G0W0@r2SCAN (with r2SCAN's spin-orbit coupling added) run on LiBiSe2 (space group Fd-3m) finished: calculated spin-orbit-corrected G0W0 minimum direct gap = 1.81 eV, lowest direct bandgap relative to the fundamental bandgap (one-shot GW with spin-orbit interaction) = 0.27 eV
HSE06+D3 run on GaSCl (space group Pmn21) finished: magnetic moment per atom = 0.0 μB/atom
r2SCAN meta-GGA run on Cs6TlGaSb4 (space group Cm) finished: magnetic moment per atom = 0.0 μB/atom
HSEsol run on KCaICl4 (space group Imma) finished: formation enthalpy = -1.7 eV/atom
linear response in r2SCAN run on AlB2-type scandium diboride finished: electron-phonon coupling constant λ = 0.32
r2SCAN meta-GGA run on yttrium oxytungstate (Y2WO6) (space group P212121) finished: modulus of rigidity = 67 GPa, Young's modulus (Y) = 174 GPa
G0W0@PBEsol run on Fe3Ni (space group R-3m) finished: τ_e at 2 eV (G₀W₀, PBEsol starting point) = 3.2 fs, electron λ_inel (2 eV, G₀W₀ on PBEsol) = 1.1 nm, electron λ_inel (5 eV, G₀W₀ on PBEsol) = 1.1 nm, G0W0/PBEsol hot-hole lifetime at 2 eV = 2.9 fs, inelastic mean free path λ_h for holes at 2 eV from one-shot GW with a PBEsol starting point = 0.6 nm, PBEsol-based G₀W₀ electron inelastic mean free path ratio (majority over minority spin) at 2 eV = 20.3
strained cells' stresses (r2SCAN+rVV10) run on ordered Hg0.75Zn0.25S (space group I-42m), temperature: 600, bands: hse06, carriers: holes, doping: 19 finished: input longitudinal modulus for the AMSET calculation = 89 GPa
r2SCAN meta-GGA run on Sr2CaTi3Pd6Sb6 (space group P3m1) finished: mass density = 6.92 g/cm³, decomposition energy ΔE_d (compound minus competing phases) = 4 meV per atom, cohesive energy per atom = 4.14 eV/atom
phonons at Γ and the response to a field (r2SCAN) run on monoclinic zinc diarsenide, temperature: 900, bands: hse06, carriers: electrons, doping: 19 finished: AMSET input static dielectric constant ε_0 = 12.8, effective polar-optical-phonon (POP) energy = 22 meV
r2SCAN+rVV10 run on Zn2SnN3 (space group Cmc21) finished: transport spin polarisation P_t (negative for minority spin) = 0.00 %, √⟨v_F²⟩ = 2.96 10⁵ m/s, smallest principal plasma frequency = 2.17 eV, ρλ = 19.7 10⁻¹⁶ Ω m², ρ × λ (best axis) = 14.2 10⁻¹⁶ Ω m², resistivity times electron mean free path along the axis where the product is largest = 34.4 10⁻¹⁶ Ω m²
r2SCAN meta-GGA run on BeW6O12 (space group R3) finished: atomic volume = 12 Å³/atom
r2SCAN+U run on V2SiO4 (space group Pmma) finished: atomic volume = 10 Å³/atom
Meep, on r2SCAN with the gap of HSE06 run on La2HfTiO4N2 (space group P21) finished: efficiency η of a metalens zone (λ = 532 nm) = 63 %
r2SCAN meta-GGA run on Ta4Ga2C (space group Fd-3m) finished: formation enthalpy = -0.5 eV/atom
r2SCAN meta-GGA run on MgNbO3 (space group R-3), (10-14) surface finished: surface formation energy = 0.8 J/m2
r2SCAN meta-GGA run on Zn2BeO3 (space group Cmc21), temperature: 300 finished: r2SCAN Boltzmann-transport lattice thermal conductivity κ_l along the best-conducting direction at room temperature = 21.56 W m-1 K-1, directionally averaged lattice thermal conductivity κ_l at room temperature for a monoisotopic composition (Peierls–Boltzmann equation, r2SCAN) = 21.43 W m-1 K-1, r2SCAN BTE 4ph share of heat-carrying phonon scattering at room temperature = 5.5 %, phonon mean free path at 50% cumulative lattice thermal conductivity at room temperature (BTE, r2SCAN) = 156.2 nm, BTE-calculated LTC along the a axis at room temperature using r2SCAN = 18.70 W m-1 K-1, b-axis κ_l at room temperature obtained by solving the BTE with the r²SCAN functional = 20.34 W m-1 K-1
HSE06+D3 run on ordered W0.25Mo0.75S2 (space group Pmmn) finished: magnetic moment per atom = 0.0 μB/atom
r2SCAN+rVV10 run on KZnGaAs2(0 1 0) (space group Pnma) finished: surface formation energy = 0.6 J/m2
r2SCAN meta-GGA run on ScWC2(10-12) (space group P63/mmc) finished: surface formation energy = 2.0 J/m2
r2SCAN meta-GGA run on TiPdPb (space group Fmm2) finished: atomic volume = 20 Å³/atom
HSEsol run on Mg3GaN3 (space group P2/m) finished: formation enthalpy = -0.8 eV/atom
r2SCAN meta-GGA run on NaF (space group P63/mmc), temperature: 300 finished: c-axis κ_lat at room temperature from first-principles Boltzmann transport (r²SCAN) = 8.19 W m-1 K-1 [experiment: NaF (Fm-3m): thermal conductivity = 10.5 W/(m K) (273 K, sample pressed at 8000 atm)]
r2SCAN meta-GGA run on Al4C3 (space group P-3m1) finished: calculated smallest direct band-gap energy E_g,dir = 1.69 eV
r2SCAN+rVV10 run on Ta5Se8 (space group C2/m) finished: formation enthalpy = -0.9 eV/atom
r2SCAN+rVV10 run on InSn (space group P4/mmm) finished: compression modulus = 51 GPa
revTPSS run on Y2Os3In (space group R-3m) finished: formation enthalpy = -0.1 eV/atom
strained cells' levels (r2SCAN, without spin-orbit coupling) run on barium polonide (BaPo) (space group P63/mmc), temperature: 900, bands: hse06, carriers: electrons, doping: 19 finished: electron deformation potential = 2.7 eV
r2SCAN+rVV10 run on Cs3TaTe4 (space group Pnma) finished: calculated bandgap = 1.9 eV
r2SCAN+D4 run on PtSeS (space group R3m) finished: mass density = 7.96 g/cm³, decomposition energy ΔE_d (compound minus competing phases) = 20 meV per atom
r2SCAN+rVV10 run on Sn17Te7S24Cl20 (space group P1) finished: formation enthalpy = -0.7 eV/atom
r2SCAN+U run on Ag2CuO4 (space group Pc) finished: magnetic moment per atom = 0.0 μB/atom